| crystal | space group | system | method | remark | result |
|---|---|---|---|---|---|
| Hf<sub>4</sub>FeCu<sub>3</sub> | Pmmm, #47 | - | DFT-r2SCAN | doubtful: it includes the strain energy of another functional's geometry | E<sub>f</sub> -0.10 eV per atom |
| Mo<sub>4</sub>W<sub>5</sub> | C2/m, #12 | -1% (001) biaxial strain | DFT-r2SCAN | - | volume per atom 15.7 Å³ per atom |
| CoNi<sub>2</sub>Zn | P4/mmm, #123 | - | DFT-PBEsol | - | lowest optical-branch frequency at the BZ center (negative for an imaginary mode) 168.4 cm^-1 |
| Rb<sub>2</sub>KAu<sub>3</sub>Sb<sub>2</sub> | R-3m, #166 | - | DFT-HSE06 | doubtful: it includes the strain energy of another functional's geometry | E<sub>f</sub> -0.49 eV per atom |
| AgBGe<sub>4</sub>N<sub>4</sub> | P-43m, #215 | - | BLYP | - | lowest optical-branch frequency at the BZ center (negative for an imaginary mode) -52.64 cm^-1 |
| ordered In<sub>0.4</sub>Ga<sub>0.6</sub>P | Cm, #8 | under uniaxial strain of +1.2% in the [010] direction | DFT-r2SCAN | - | hole effective mass (harmonic mean over directions) 0.209 m0; strain energy per atom 1.150 meV per atom; σ<sub>uniaxial</sub> (tensile > 0) 1.421 GPa |
| MgCd5Se6 | P-62m | on the lattice of Ca5MgSe6 | DFT-PBEsol | - | D(E) averaged from about 0.4 eV below to about 0.4 eV above E<sub>F</sub> 0.202 states/eV per atom |
| FePdSb | P4/nmm | spins 90° spiral | HSE12 | - | net magnetic moment μ 0.00 μB per atom |
| Sc2In3AlN6 | P3m1 | - | PET-MAD-S 1.6 (machine-learned potential) | - | volume per atom 11.4 Å³ per atom |
| In2Al4As5Sb | P3m1 | - | rSCAN | - | calculated minimum vertical band gap 0.829 eV |
| InAl<sub>2</sub>N<sub>2</sub>Sb | P3m1, #156 | - | r2SCAN+rVV10 | - | E<sub>f</sub> -0.30 eV per atom |
| ZrCoCu<sub>4</sub> | F-43m, #216 | - | WC | doubtful: it includes the strain energy of another functional's geometry | E<sub>f</sub> -0.07 eV per atom |
| InAlS<sub>3</sub> | P6<sub>3</sub>/mmc, #194 | -2% (10-10) biaxial strain | DFT-PBEsol | without LO-TO splitting | top zone-centre optical mode 445 cm^-1 |
| Ca2V2N3 | C2/m | on the lattice of Ca2Fe2N3 | DFT-PBEsol | - | D(E) averaged from about 0.2 eV below to about 0.2 eV above E<sub>F</sub> 0.332 states/eV per atom |
| Nb5Se4 | I4/m | +0.75% uniaxial strain along [100] | PET-OMAD-S (machine-learned potential) | - | volume per atom 18.4 Å³ per atom |
| Au<sub>2</sub>CuSn | R3m, #160 | - | rev-vdW-DF2 | - | calculated energy band gap 0.00 eV |